HfGe<sub>2</sub>SiO<sub>8</sub> in C2/m, No. 12, point defect Sn<sub>Ge</sub>, 1 of 4 replaced by r²SCAN → energy of substitution 0.15 eV
scheelite-type ScVO<sub>4</sub> in I4<sub>1</sub>/a, No. 88, point defect Zn<sub>Sc</sub>, 1 of 10 replaced by DFT-LDA (remark: doubtful: it includes the strain energy of another functional's geometry) → energy of substitution 8.24 eV
Sc5InN6 in P2/m, Al substituting for Sc (site 3 of 3), 1 in 10 by r²SCAN → energy of substitution 2.33 eV
BaAg<sub>2</sub>BiAs in P4/nmm, No. 129, point defect Sr<sub>Ba</sub>, 1 of 8 replaced by HSE → energy of substitution 0.35 eV
ordered Hf<sub>0.2</sub>Ti<sub>0.8</sub>N in I4/mmm, No. 139, point defect Ta<sub>Hf</sub>, 1 of 5 replaced by GGA-PBEsol → energy of substitution 1.14 eV
AgIn3P2Se2 in P-4m2, Si substituting for P, 1 in 8 by TM (remark: doubtful: it includes the strain energy of another functional's geometry) → energy of substitution 1.44 eV
Sr<sub>2</sub>In<sub>3</sub> in C2/m, No. 12, point defect Hg<sub>In</sub> (9-fold site), 1 of 18 replaced by r²SCAN → energy of substitution 0.04 eV
Ag2TlAlS4 in I-4, In substituting for Al, 1 in 4 by DFT-LDA (remark: doubtful: it includes the strain energy of another functional's geometry) → energy of substitution 1.53 eV